First-principles data

Q: What does HSE06 hybrid DFT give for SrCa3Se4 (R-3m)?
A: The calculated smallest direct band-gap energy Eg,dir is 3.86 eV and the calculated E_gap with SO coupling is 2.82 eV.

Task: estimate the r2SCAN meta-GGA result for LaCo3Ni2 (P6/mmm).
Answer: calculated density 8.38 g/cm³, energy relative to competing phases 101 meV/atom, E_coh 4.61 eV per atom and density of states at the Fermi level 0.90 per eV per atom

Task: estimate the r2SCAN meta-GGA result for Ti8Mo9Al47 (Pmmm) (remark: the magnetic order is undecided).
Answer: maximum magnetic moment on an individual atom 0.56 μ_B, saturation magnetization 0.02 T, modulus of the electron spin polarization P(EF) 3 % and energy gain of the FM state over the most stable alternative spin configuration 2 meV per magnetic atom

Q: What does r2SCAN meta-GGA give for copper at an interstitial site in rhombohedral sodium bismuth niobium oxide Na7Bi2Nb5O21 (R3, rhombohedral)?
A: The E_bind (single Cu interstitial) is -0.13 eV, the volume change on inserting one Cu atom is 20.4 Å^3 and the change in total magnetic moment of the cell on adding one Cu atom is 1 μ_B.

Q: What does r2SCAN+U+rVV10 give for Al7Cr3Te14 (P-3)?
A: The V/N is 30 Å³ per atom.

Q: What does r2SCAN meta-GGA give for monoclinic rubidium copper palladium selenide RbCuPdSe5 (P21/m, monoclinic)?
A: The modulus of elasticity in shear is 14 GPa and the modulus of elasticity is 35 GPa.

Q: What does r2SCAN meta-GGA give for Zr4Cd2GaN2 (R3m)?
A: The K0 is 125 GPa.

Q: What does r2SCAN+rVV10 give for orthorhombic zinc beryllium telluride ZnBe2Te3 (Cmc21, orthorhombic)?
A: The V/N is 24 Å³ per atom.

Q: What does r2SCAN meta-GGA give for rhombohedral scandium nitride Sc2N (R-3m, rhombohedral)?
A: The V/N is 16 Å³ per atom.

Q: What does HSE06 hybrid DFT give for orthorhombic AlCaCdFeO5 (P212121, orthorhombic)?
A: The calculated Eg is 3.1 eV.

Task: estimate the r2SCAN meta-GGA result for orthorhombic AsLiO5Ti (Pnma, orthorhombic).
Answer: magnetic moment per atom 0.0 Bohr magnetons per atom

Task: estimate the r2SCAN meta-GGA result for trigonal GaO3Si (P-31m, trigonal).
Answer: elongation of the equilibrium crystal shape 1.12, flatness of the Wulff polyhedron 1, Wulff area fraction of the main facet family 57 %, average surface energy of the equilibrium crystal shape 1.26 J/m^2, formation energy ΔEf for a 5 nm crystallite -2.348 eV per atom and Wulff crystal sphericity 0.95

Q: What does HSE06 hybrid DFT give for BaYCuSe3 (P21/m)?
A: The calculated smallest direct band-gap energy Eg,dir is 1.50 eV.

Task: estimate the r2SCAN meta-GGA result for triclinic potassium iron cobalt arsenide K3Fe2Co10As36 (P-1, triclinic) (remark: the magnetic order is undecided).
Answer: magnetic moment per atom 0.0 Bohr magnetons per atom

Task: estimate the r2SCAN meta-GGA result for SrCa6Ir (C2/c).
Answer: γ (most stable face and termination) 0.41 J/m^2 and work function Φ for the most stable facet and termination 2.59 eV

Task: estimate the r2SCAN meta-GGA result for Y5Sn4 (Pnma).
Answer: magnetic moment per atom 0.0 Bohr magnetons per atom